Relaxed structures from a DFT study of atomic Cl adsorbed on Si-terminated NiSi2(111) precovered with 7.8 H per nm²

They can include metastable forms and reference structures, such as a clean host or a free molecule. Learned potentials proposed many of the starting structures, and made any amorphous part.

A slab (H9Ni36Si72), relaxed in rev-vdW-DF2 with the first 54 atoms held:
117
Lattice="11.5344 0 0 -5.7672 9.9891 0 0 0 25" pbc="T T F"
Si 0 2.22 6
Si 3.845 2.22 6
Si 7.69 2.22 6
Si -1.922 5.55 6
Si 1.922 5.55 6
Si 5.767 5.55 6
Si -3.845 8.879 6
Si 0 8.879 6
Si 3.845 8.879 6
Ni 1.922 1.11 6.785
Ni 5.767 1.11 6.785
Ni 9.612 1.11 6.785
Ni 0 4.44 6.785
Ni 3.845 4.44 6.785
Ni 7.69 4.44 6.785
Ni -1.922 7.769 6.785
Ni 1.922 7.769 6.785
Ni 5.767 7.769 6.785
Si 0 0 7.57
Si 3.845 0 7.57
Si 7.69 0 7.57
Si -1.922 3.33 7.57
Si 1.922 3.33 7.57
Si 5.767 3.33 7.57
Si -3.845 6.659 7.57
Si 0 6.659 7.57
Si 3.845 6.659 7.57
Si 1.922 1.11 9.139
Si 5.767 1.11 9.139
Si 9.612 1.11 9.139
Si 0 4.44 9.139
Si 3.845 4.44 9.139
Si 7.69 4.44 9.139
Si -1.922 7.769 9.139
Si 1.922 7.769 9.139
Si 5.767 7.769 9.139
Ni 0 0 9.924
Ni 3.845 0 9.924
Ni 7.69 0 9.924
Ni -1.922 3.33 9.924
Ni 1.922 3.33 9.924
Ni 5.767 3.33 9.924
Ni -3.845 6.659 9.924
Ni 0 6.659 9.924
Ni 3.845 6.659 9.924
Si 0 2.22 10.709
Si 3.845 2.22 10.709
Si 7.69 2.22 10.709
Si -1.922 5.55 10.709
Si 1.922 5.55 10.709
Si 5.767 5.55 10.709
Si -3.845 8.879 10.709
Si 0 8.879 10.709
Si 3.845 8.879 10.709
Si -1.895 3.313 12.294
Si 1.95 3.313 12.294
Si 5.795 3.313 12.294
Si -3.817 6.643 12.294
Si 0.027 6.643 12.294
Si 3.872 6.643 12.294
Si -5.74 9.973 12.294
Si -1.895 9.973 12.294
Si 1.95 9.973 12.294
Ni 0.029 2.203 13.037
Ni 3.873 2.203 13.037
Ni 7.718 2.203 13.037
Ni -1.894 5.533 13.037
Ni 1.951 5.533 13.037
Ni 5.796 5.532 13.037
Ni -3.816 8.862 13.037
Ni 0.029 8.862 13.037
Ni 3.874 8.862 13.037
Si 1.952 1.092 13.788
Si 5.797 1.092 13.788
Si 9.642 1.092 13.788
Si 0.03 4.422 13.788
Si 3.875 4.422 13.788
Si 7.72 4.422 13.788
Si -1.892 7.751 13.788
Si 1.952 7.752 13.788
Si 5.797 7.752 13.788
Si 0.055 2.185 15.505
Si 3.9 2.185 15.505
Si 7.745 2.185 15.505
Si -1.867 5.515 15.505
Si 1.977 5.515 15.505
Si 5.822 5.514 15.505
Si -3.79 8.844 15.505
Si 0.055 8.844 15.505
Si 3.9 8.844 15.505
Ni 1.977 1.075 16.029
Ni 5.822 1.075 16.029
Ni 9.666 1.075 16.029
Ni 0.054 4.405 16.029
Ni 3.899 4.405 16.029
Ni 7.744 4.405 16.029
Ni -1.868 7.735 16.029
Ni 1.977 7.735 16.029
Ni 5.822 7.735 16.029
Si -1.868 3.295 16.893
Si 1.977 3.295 16.893
Si 5.822 3.295 16.894
Si -3.79 6.624 16.894
Si 0.055 6.624 16.894
Si 3.9 6.624 16.894
Si -5.712 9.954 16.894
Si -1.868 9.954 16.894
Si 1.977 9.954 16.893
H -1.879 3.3 18.397
H 1.967 3.3 18.397
H 5.812 3.3 18.397
H -3.8 6.63 18.398
H 0.044 6.628 18.397
H 3.889 6.63 18.397
H -5.722 9.959 18.397
H -1.878 9.959 18.397
H 1.967 9.959 18.397

A slab (H9Ni36Si72), relaxed in rev-vdW-DF2 with the first 54 atoms held:
117
Lattice="11.5344 0 0 -5.7672 9.9891 0 0 0 25" pbc="T T F"
Si 0 2.22 6
Si 3.845 2.22 6
Si 7.69 2.22 6
Si -1.922 5.55 6
Si 1.922 5.55 6
Si 5.767 5.55 6
Si -3.845 8.879 6
Si 0 8.879 6
Si 3.845 8.879 6
Ni 1.922 1.11 6.785
Ni 5.767 1.11 6.785
Ni 9.612 1.11 6.785
Ni 0 4.44 6.785
Ni 3.845 4.44 6.785
Ni 7.69 4.44 6.785
Ni -1.922 7.769 6.785
Ni 1.922 7.769 6.785
Ni 5.767 7.769 6.785
Si 0 0 7.57
Si 3.845 0 7.57
Si 7.69 0 7.57
Si -1.922 3.33 7.57
Si 1.922 3.33 7.57
Si 5.767 3.33 7.57
Si -3.845 6.659 7.57
Si 0 6.659 7.57
Si 3.845 6.659 7.57
Si 1.922 1.11 9.139
Si 5.767 1.11 9.139
Si 9.612 1.11 9.139
Si 0 4.44 9.139
Si 3.845 4.44 9.139
Si 7.69 4.44 9.139
Si -1.922 7.769 9.139
Si 1.922 7.769 9.139
Si 5.767 7.769 9.139
Ni 0 0 9.924
Ni 3.845 0 9.924
Ni 7.69 0 9.924
Ni -1.922 3.33 9.924
Ni 1.922 3.33 9.924
Ni 5.767 3.33 9.924
Ni -3.845 6.659 9.924
Ni 0 6.659 9.924
Ni 3.845 6.659 9.924
Si 0 2.22 10.709
Si 3.845 2.22 10.709
Si 7.69 2.22 10.709
Si -1.922 5.55 10.709
Si 1.922 5.55 10.709
Si 5.767 5.55 10.709
Si -3.845 8.879 10.709
Si 0 8.879 10.709
Si 3.845 8.879 10.709
Si -1.887 3.317 12.287
Si 1.949 3.315 12.287
Si 5.797 3.312 12.291
Si -3.809 6.638 12.294
Si 0.03 6.648 12.271
Si 3.869 6.637 12.292
Si -5.738 9.974 12.305
Si -1.895 9.971 12.286
Si 1.954 9.971 12.284
Ni 3.876 2.201 13.038
Ni 7.724 2.203 13.037
Ni -1.871 5.534 13.041
Ni 1.936 5.531 13.039
Ni 5.8 5.527 13.037
Ni 0.032 8.864 13.018
Ni 0.031 2.223 13.072
Ni -3.803 8.851 13.052
Ni 3.864 8.85 13.052
Si 1.959 1.087 13.776
Si 5.801 1.089 13.786
Si 9.642 1.087 13.774
Si 3.873 4.423 13.786
Si 7.731 4.425 13.784
Si -1.875 7.747 13.825
Si 1.942 7.745 13.823
Si 5.8 7.744 13.782
Si 0.035 4.431 13.867
Si -1.863 5.521 15.447
Si 1.967 5.521 15.446
Si 0.053 8.886 15.418
Si 0.054 2.188 15.529
Si 3.903 2.189 15.499
Si 7.737 2.188 15.496
Si 5.82 5.51 15.505
Si -3.771 8.826 15.516
Si 3.88 8.825 15.514
Ni 1.982 1.062 16.014
Ni 5.82 1.09 16.031
Ni 9.658 1.062 16.013
Ni 3.886 4.414 16.025
Ni 7.752 4.414 16.025
Ni 5.821 7.73 16.022
Ni -1.83 7.717 16.093
Ni 1.938 7.718 16.091
Ni 0.053 4.414 16.18
Si 2.017 3.261 16.897
Si 5.821 3.305 16.904
Si 9.625 3.26 16.89
Si -3.795 6.619 16.902
Si 3.901 6.618 16.904
Si 0.054 6.707 16.947
Si -5.715 9.944 16.863
Si -1.858 9.964 16.899
Si 1.966 9.963 16.895
H 0.054 5.155 17.638
H 3.844 0.021 18.402
H 7.784 0.019 18.398
H 2.001 3.211 18.399
H 9.625 3.213 18.392
H 5.815 3.326 18.408
H -3.837 6.652 18.404
H 3.931 6.656 18.407
H -5.727 9.977 18.365

A slab (H9Ni36Si72), relaxed in rev-vdW-DF2 with the first 54 atoms held:
117
Lattice="11.5344 0 0 -5.7672 9.9891 0 0 0 25" pbc="T T F"
Si 0 2.22 6
Si 3.845 2.22 6
Si 7.69 2.22 6
Si -1.922 5.55 6
Si 1.922 5.55 6
Si 5.767 5.55 6
Si -3.845 8.879 6
Si 0 8.879 6
Si 3.845 8.879 6
Ni 1.922 1.11 6.785
Ni 5.767 1.11 6.785
Ni 9.612 1.11 6.785
Ni 0 4.44 6.785
Ni 3.845 4.44 6.785
Ni 7.69 4.44 6.785
Ni -1.922 7.769 6.785
Ni 1.922 7.769 6.785
Ni 5.767 7.769 6.785
Si 0 0 7.57
Si 3.845 0 7.57
Si 7.69 0 7.57
Si -1.922 3.33 7.57
Si 1.922 3.33 7.57
Si 5.767 3.33 7.57
Si -3.845 6.659 7.57
Si 0 6.659 7.57
Si 3.845 6.659 7.57
Si 1.922 1.11 9.139
Si 5.767 1.11 9.139
Si 9.612 1.11 9.139
Si 0 4.44 9.139
Si 3.845 4.44 9.139
Si 7.69 4.44 9.139
Si -1.922 7.769 9.139
Si 1.922 7.769 9.139
Si 5.767 7.769 9.139
Ni 0 0 9.924
Ni 3.845 0 9.924
Ni 7.69 0 9.924
Ni -1.922 3.33 9.924
Ni 1.922 3.33 9.924
Ni 5.767 3.33 9.924
Ni -3.845 6.659 9.924
Ni 0 6.659 9.924
Ni 3.845 6.659 9.924
Si 0 2.22 10.709
Si 3.845 2.22 10.709
Si 7.69 2.22 10.709
Si -1.922 5.55 10.709
Si 1.922 5.55 10.709
Si 5.767 5.55 10.709
Si -3.845 8.879 10.709
Si 0 8.879 10.709
Si 3.845 8.879 10.709
Si -1.892 3.312 12.294
Si 1.958 3.308 12.288
Si 5.795 3.326 12.301
Si -3.812 6.648 12.285
Si 0.032 6.644 12.287
Si 3.876 6.641 12.29
Si -5.733 9.972 12.283
Si -1.89 9.973 12.279
Si 1.954 9.969 12.29
Ni 0.039 2.198 13.039
Ni 3.878 2.195 13.036
Ni -1.889 5.539 13.048
Ni 1.96 5.529 13.037
Ni -3.814 8.862 13.028
Ni 0.032 8.86 13.029
Ni 3.889 8.852 13.042
Ni 7.717 2.196 13.051
Ni 5.8 5.568 13.08
Si 1.96 1.085 13.824
Si 5.797 1.083 13.824
Si 9.651 1.084 13.779
Si 0.037 4.42 13.775
Si 3.88 4.413 13.785
Si 7.723 4.424 13.771
Si -1.888 7.756 13.814
Si 1.953 7.752 13.783
Si 5.816 7.779 13.884
Si -3.766 8.854 15.424
Si 0.068 2.186 15.478
Si 3.893 2.173 15.474
Si 7.74 2.172 15.513
Si -1.856 5.518 15.499
Si 1.971 5.506 15.495
Si 5.82 5.54 15.535
Si 0.048 8.844 15.462
Si 3.883 8.847 15.464
Ni 9.679 1.058 16.023
Ni 0.057 4.399 16.015
Ni 3.9 4.399 16.026
Ni 7.744 4.403 16.008
Ni 1.975 7.732 16.022
Ni 1.978 1.05 16.091
Ni 5.81 1.062 16.087
Ni -1.87 7.744 16.077
Ni 5.828 7.789 16.192
Si -1.864 3.29 16.867
Si 1.977 3.292 16.896
Si 5.821 3.293 16.878
Si -3.754 6.595 16.901
Si 0.063 6.621 16.899
Si 3.863 6.6 16.899
Si -1.865 9.947 16.937
Si 1.976 9.941 16.89
Si 0.055 0.048 16.996
H 5.861 8.284 17.643
H -1.892 3.299 18.37
H 1.938 3.341 18.399
H 5.869 3.375 18.378
H -3.752 6.508 18.401
H 0.063 6.57 18.402
H 3.853 6.585 18.401
H 2.074 9.956 18.391
H -0.039 0.335 18.471

A slab (H9Ni36Si72), relaxed in rev-vdW-DF2 with the first 54 atoms held:
117
Lattice="11.5344 0 0 -5.7672 9.9891 0 0 0 25" pbc="T T F"
Si 0 2.22 6
Si 3.845 2.22 6
Si 7.69 2.22 6
Si -1.922 5.55 6
Si 1.922 5.55 6
Si 5.767 5.55 6
Si -3.845 8.879 6
Si 0 8.879 6
Si 3.845 8.879 6
Ni 1.922 1.11 6.785
Ni 5.767 1.11 6.785
Ni 9.612 1.11 6.785
Ni 0 4.44 6.785
Ni 3.845 4.44 6.785
Ni 7.69 4.44 6.785
Ni -1.922 7.769 6.785
Ni 1.922 7.769 6.785
Ni 5.767 7.769 6.785
Si 0 0 7.57
Si 3.845 0 7.57
Si 7.69 0 7.57
Si -1.922 3.33 7.57
Si 1.922 3.33 7.57
Si 5.767 3.33 7.57
Si -3.845 6.659 7.57
Si 0 6.659 7.57
Si 3.845 6.659 7.57
Si 1.922 1.11 9.139
Si 5.767 1.11 9.139
Si 9.612 1.11 9.139
Si 0 4.44 9.139
Si 3.845 4.44 9.139
Si 7.69 4.44 9.139
Si -1.922 7.769 9.139
Si 1.922 7.769 9.139
Si 5.767 7.769 9.139
Ni 0 0 9.924
Ni 3.845 0 9.924
Ni 7.69 0 9.924
Ni -1.922 3.33 9.924
Ni 1.922 3.33 9.924
Ni 5.767 3.33 9.924
Ni -3.845 6.659 9.924
Ni 0 6.659 9.924
Ni 3.845 6.659 9.924
Si 0 2.22 10.709
Si 3.845 2.22 10.709
Si 7.69 2.22 10.709
Si -1.922 5.55 10.709
Si 1.922 5.55 10.709
Si 5.767 5.55 10.709
Si -3.845 8.879 10.709
Si 0 8.879 10.709
Si 3.845 8.879 10.709
Si -1.896 3.303 12.287
Si 1.953 3.309 12.296
Si 5.8 3.307 12.288
Si -3.814 6.641 12.293
Si 0.032 6.643 12.29
Si 3.876 6.643 12.283
Si -5.737 9.966 12.286
Si -1.889 9.986 12.302
Si 1.949 9.966 12.275
Ni 0.024 2.19 13.049
Ni 7.72 2.187 13.03
Ni -1.892 5.525 13.04
Ni 1.966 5.532 13.045
Ni 5.795 5.526 13.035
Ni -3.812 8.855 13.043
Ni 0.037 8.859 13.032
Ni 3.872 8.861 13.023
Ni 3.885 2.232 13.086
Si 1.958 1.087 13.775
Si 5.806 1.084 13.823
Si 9.639 1.081 13.821
Si 0.035 4.417 13.766
Si 7.719 4.405 13.778
Si -1.881 7.749 13.797
Si 5.791 7.749 13.793
Si 1.96 7.752 13.821
Si 3.884 4.443 13.872
Si 3.891 8.845 15.439
Si 0.037 2.159 15.504
Si 3.915 2.2 15.539
Si 7.75 2.163 15.458
Si -1.87 5.509 15.503
Si 1.956 5.526 15.462
Si 5.847 5.52 15.458
Si -3.792 8.837 15.51
Si 0.059 8.837 15.471
Ni 1.984 1.074 16.013
Ni 0.055 4.393 16.004
Ni 7.743 4.389 16.02
Ni -1.866 7.727 16.041
Ni 5.811 7.717 16.038
Ni 5.834 1.058 16.082
Ni 9.653 1.052 16.087
Ni 1.984 7.722 16.088
Ni 3.904 4.46 16.175
Si -1.87 3.293 16.891
Si 1.942 3.271 16.87
Si 5.866 3.271 16.906
Si -3.785 6.613 16.895
Si 0.041 6.612 16.891
Si -5.706 9.937 16.9
Si -1.872 9.936 16.892
Si 1.977 9.943 16.926
Si 3.911 6.709 17
H 3.9 4.952 17.628
H 3.818 0.008 18.393
H 1.915 3.261 18.372
H 5.836 3.29 18.408
H -1.823 3.354 18.393
H 0.063 6.515 18.392
H 7.697 6.579 18.397
H -5.629 9.983 18.402
H 3.913 6.948 18.488

A slab (ClH9Ni36Si72), relaxed in rev-vdW-DF2 with the first 54 atoms held:
118
Lattice="11.5344 0 0 -5.7672 9.9891 0 0 0 25" pbc="T T F"
Si 0 2.22 6
Si 3.845 2.22 6
Si 7.69 2.22 6
Si -1.922 5.55 6
Si 1.922 5.55 6
Si 5.767 5.55 6
Si -3.845 8.879 6
Si 0 8.879 6
Si 3.845 8.879 6
Ni 1.922 1.11 6.785
Ni 5.767 1.11 6.785
Ni 9.612 1.11 6.785
Ni 0 4.44 6.785
Ni 3.845 4.44 6.785
Ni 7.69 4.44 6.785
Ni -1.922 7.769 6.785
Ni 1.922 7.769 6.785
Ni 5.767 7.769 6.785
Si 0 0 7.57
Si 3.845 0 7.57
Si 7.69 0 7.57
Si -1.922 3.33 7.57
Si 1.922 3.33 7.57
Si 5.767 3.33 7.57
Si -3.845 6.659 7.57
Si 0 6.659 7.57
Si 3.845 6.659 7.57
Si 1.922 1.11 9.139
Si 5.767 1.11 9.139
Si 9.612 1.11 9.139
Si 0 4.44 9.139
Si 3.845 4.44 9.139
Si 7.69 4.44 9.139
Si -1.922 7.769 9.139
Si 1.922 7.769 9.139
Si 5.767 7.769 9.139
Ni 0 0 9.924
Ni 3.845 0 9.924
Ni 7.69 0 9.924
Ni -1.922 3.33 9.924
Ni 1.922 3.33 9.924
Ni 5.767 3.33 9.924
Ni -3.845 6.659 9.924
Ni 0 6.659 9.924
Ni 3.845 6.659 9.924
Si 0 2.22 10.709
Si 3.845 2.22 10.709
Si 7.69 2.22 10.709
Si -1.922 5.55 10.709
Si 1.922 5.55 10.709
Si 5.767 5.55 10.709
Si -3.845 8.879 10.709
Si 0 8.879 10.709
Si 3.845 8.879 10.709
Si -1.892 3.308 12.293
Si 1.955 3.308 12.293
Si 5.798 3.309 12.285
Si -3.811 6.638 12.29
Si 3.872 6.638 12.288
Si 0.032 6.655 12.302
Si -5.737 9.968 12.289
Si -1.891 9.969 12.289
Si 1.954 9.968 12.289
Ni 0.034 2.195 13.04
Ni 3.888 2.193 13.04
Ni 7.713 2.195 13.038
Ni -1.889 5.527 13.033
Ni 1.956 5.525 13.043
Ni 5.799 5.527 13.021
Ni -3.811 8.857 13.026
Ni 3.878 8.854 13.038
Ni 0.033 8.891 13.076
Si 1.959 1.082 13.777
Si 9.644 1.085 13.775
Si 0.032 4.416 13.792
Si 3.885 4.416 13.787
Si 7.72 4.418 13.791
Si -1.89 7.748 13.787
Si 1.957 7.747 13.782
Si 5.803 7.744 13.792
Si 5.804 1.108 13.875
Si 0.054 2.173 15.501
Si 3.878 2.185 15.458
Si 7.763 2.189 15.459
Si -1.864 5.502 15.496
Si 1.981 5.506 15.507
Si 5.818 5.513 15.46
Si -3.797 8.832 15.48
Si 3.913 8.825 15.495
Si 0.052 8.859 15.53
Ni 1.979 1.063 16.019
Ni 9.664 1.063 16.015
Ni 0.056 4.392 16.036
Ni 3.909 4.382 16.033
Ni 7.737 4.392 16.039
Ni -1.873 7.723 16.029
Ni 1.976 7.727 16.022
Ni 5.832 7.716 16.037
Ni 5.82 1.122 16.181
Si -1.863 3.284 16.889
Si 1.971 3.283 16.884
Si -3.792 6.612 16.914
Si 0.053 6.611 16.883
Si 3.905 6.613 16.897
Si -5.712 9.942 16.895
Si -1.908 9.92 16.895
Si 2.017 9.923 16.892
Si 5.826 3.372 16.976
H 5.814 1.589 17.637
H 2.01 3.259 18.386
H 9.618 3.254 18.39
H 3.864 6.617 18.399
H 0.048 6.652 18.385
H -1.931 9.908 18.397
H 2.025 9.908 18.394
H -5.731 9.976 18.398
H 5.814 3.632 18.457
Cl -3.768 6.619 19.015

A slab (ClH9Ni36Si72), relaxed in rev-vdW-DF2 with the first 54 atoms held:
118
Lattice="11.5344 0 0 -5.7672 9.9891 0 0 0 25" pbc="T T F"
Si 0 2.22 6
Si 3.845 2.22 6
Si 7.69 2.22 6
Si -1.922 5.55 6
Si 1.922 5.55 6
Si 5.767 5.55 6
Si -3.845 8.879 6
Si 0 8.879 6
Si 3.845 8.879 6
Ni 1.922 1.11 6.785
Ni 5.767 1.11 6.785
Ni 9.612 1.11 6.785
Ni 0 4.44 6.785
Ni 3.845 4.44 6.785
Ni 7.69 4.44 6.785
Ni -1.922 7.769 6.785
Ni 1.922 7.769 6.785
Ni 5.767 7.769 6.785
Si 0 0 7.57
Si 3.845 0 7.57
Si 7.69 0 7.57
Si -1.922 3.33 7.57
Si 1.922 3.33 7.57
Si 5.767 3.33 7.57
Si -3.845 6.659 7.57
Si 0 6.659 7.57
Si 3.845 6.659 7.57
Si 1.922 1.11 9.139
Si 5.767 1.11 9.139
Si 9.612 1.11 9.139
Si 0 4.44 9.139
Si 3.845 4.44 9.139
Si 7.69 4.44 9.139
Si -1.922 7.769 9.139
Si 1.922 7.769 9.139
Si 5.767 7.769 9.139
Ni 0 0 9.924
Ni 3.845 0 9.924
Ni 7.69 0 9.924
Ni -1.922 3.33 9.924
Ni 1.922 3.33 9.924
Ni 5.767 3.33 9.924
Ni -3.845 6.659 9.924
Ni 0 6.659 9.924
Ni 3.845 6.659 9.924
Si 0 2.22 10.709
Si 3.845 2.22 10.709
Si 7.69 2.22 10.709
Si -1.922 5.55 10.709
Si 1.922 5.55 10.709
Si 5.767 5.55 10.709
Si -3.845 8.879 10.709
Si 0 8.879 10.709
Si 3.845 8.879 10.709
Si -1.89 3.311 12.287
Si 1.951 3.306 12.289
Si 5.796 3.309 12.289
Si -3.814 6.64 12.284
Si 0.032 6.64 12.293
Si 3.875 6.637 12.293
Si -5.74 9.966 12.29
Si -1.889 9.966 12.288
Si 1.952 9.986 12.304
Ni 0.03 2.193 13.04
Ni 3.875 2.194 13.025
Ni -1.898 5.525 13.035
Ni 1.956 5.521 13.041
Ni 5.809 5.524 13.029
Ni -3.813 8.858 13.032
Ni 0.032 8.859 13.042
Ni 3.877 8.855 13.043
Ni 7.724 2.237 13.07
Si 1.958 1.087 13.785
Si 5.801 1.094 13.789
Si 9.642 1.088 13.782
Si 0.031 4.414 13.774
Si 3.884 4.412 13.789
Si -1.891 7.745 13.787
Si 1.956 7.743 13.793
Si 5.804 7.741 13.79
Si 7.723 4.441 13.882
Si 5.798 5.52 15.447
Si 0.063 2.168 15.496
Si 3.886 2.166 15.478
Si 7.746 2.198 15.524
Si -1.853 5.511 15.452
Si 1.981 5.5 15.504
Si -3.79 8.847 15.47
Si 0.048 8.836 15.509
Si 3.899 8.83 15.51
Ni 1.977 1.063 16.029
Ni 5.821 1.075 16.029
Ni 9.664 1.064 16.022
Ni 0.051 4.393 16.014
Ni 3.909 4.387 16.031
Ni -1.882 7.707 16.034
Ni 1.974 7.72 16.035
Ni 5.831 7.71 16.037
Ni 7.732 4.448 16.189
Si -1.834 3.261 16.893
Si 1.978 3.285 16.896
Si 5.776 3.258 16.918
Si 0.058 6.61 16.885
Si 3.892 6.611 16.897
Si -5.711 9.941 16.891
Si -1.869 9.942 16.894
Si 1.973 9.941 16.885
Si -3.793 6.71 16.994
H 7.757 4.992 17.628
H -1.823 3.248 18.395
H 1.945 3.308 18.398
H 0 6.581 18.387
H 3.917 6.606 18.4
H -5.739 9.95 18.394
H -1.867 9.934 18.397
H 1.971 9.974 18.387
H -3.798 7.008 18.47
Cl 5.743 3.204 19.019

A slab (ClH9Ni36Si72), relaxed in rev-vdW-DF2 with the first 54 atoms held:
118
Lattice="11.5344 0 0 -5.7672 9.9891 0 0 0 25" pbc="T T F"
Si 0 2.22 6
Si 3.845 2.22 6
Si 7.69 2.22 6
Si -1.922 5.55 6
Si 1.922 5.55 6
Si 5.767 5.55 6
Si -3.845 8.879 6
Si 0 8.879 6
Si 3.845 8.879 6
Ni 1.922 1.11 6.785
Ni 5.767 1.11 6.785
Ni 9.612 1.11 6.785
Ni 0 4.44 6.785
Ni 3.845 4.44 6.785
Ni 7.69 4.44 6.785
Ni -1.922 7.769 6.785
Ni 1.922 7.769 6.785
Ni 5.767 7.769 6.785
Si 0 0 7.57
Si 3.845 0 7.57
Si 7.69 0 7.57
Si -1.922 3.33 7.57
Si 1.922 3.33 7.57
Si 5.767 3.33 7.57
Si -3.845 6.659 7.57
Si 0 6.659 7.57
Si 3.845 6.659 7.57
Si 1.922 1.11 9.139
Si 5.767 1.11 9.139
Si 9.612 1.11 9.139
Si 0 4.44 9.139
Si 3.845 4.44 9.139
Si 7.69 4.44 9.139
Si -1.922 7.769 9.139
Si 1.922 7.769 9.139
Si 5.767 7.769 9.139
Ni 0 0 9.924
Ni 3.845 0 9.924
Ni 7.69 0 9.924
Ni -1.922 3.33 9.924
Ni 1.922 3.33 9.924
Ni 5.767 3.33 9.924
Ni -3.845 6.659 9.924
Ni 0 6.659 9.924
Ni 3.845 6.659 9.924
Si 0 2.22 10.709
Si 3.845 2.22 10.709
Si 7.69 2.22 10.709
Si -1.922 5.55 10.709
Si 1.922 5.55 10.709
Si 5.767 5.55 10.709
Si -3.845 8.879 10.709
Si 0 8.879 10.709
Si 3.845 8.879 10.709
Si -1.892 3.312 12.293
Si 1.968 3.303 12.304
Si 5.797 3.314 12.288
Si -3.817 6.643 12.291
Si 0.03 6.642 12.293
Si 3.872 6.641 12.288
Si -5.738 9.975 12.288
Si -1.894 9.972 12.288
Si 1.953 9.971 12.283
Ni 0.029 2.2 13.042
Ni 7.713 2.195 13.027
Ni -1.894 5.533 13.041
Ni 1.954 5.534 13.042
Ni 5.797 5.532 13.038
Ni -3.815 8.862 13.038
Ni 0.033 8.871 13.027
Ni 3.877 8.861 13.02
Ni 3.91 2.182 13.082
Si 1.956 1.089 13.783
Si 9.639 1.087 13.8
Si 0.032 4.421 13.793
Si 3.879 4.421 13.783
Si 7.72 4.415 13.778
Si -1.886 7.755 13.778
Si 1.955 7.757 13.8
Si 5.795 7.753 13.787
Si 5.826 1.076 13.882
Si 7.753 2.207 15.446
Si 0.043 8.83 15.446
Si 0.038 2.187 15.508
Si 3.916 2.178 15.536
Si -1.875 5.522 15.506
Si 1.97 5.533 15.508
Si 5.809 5.535 15.496
Si 3.902 8.846 15.454
Si -3.811 8.85 15.496
Ni 1.97 1.084 16.022
Ni 9.63 1.074 16.049
Ni 0.045 4.413 16.035
Ni 3.891 4.411 16.022
Ni 7.732 4.412 16.019
Ni -1.877 7.746 16.019
Ni 5.807 7.746 16.031
Ni 1.962 7.771 16.049
Ni 5.868 1.052 16.186
Si -1.877 3.304 16.896
Si 1.964 3.305 16.879
Si 5.816 3.344 16.893
Si -3.799 6.633 16.891
Si 0.044 6.632 16.896
Si 3.887 6.64 16.899
Si -1.91 9.94 16.893
Si -5.729 9.962 16.899
Si 2.07 9.904 17.038
H 6.337 0.782 17.625
H 0.068 0 18.401
H 1.986 3.293 18.382
H 9.608 3.314 18.398
H 5.787 3.365 18.395
H -3.79 6.628 18.394
H 3.879 6.6 18.401
H 0.011 6.67 18.398
H -1.942 9.954 18.395
Cl 2.417 9.703 19.12
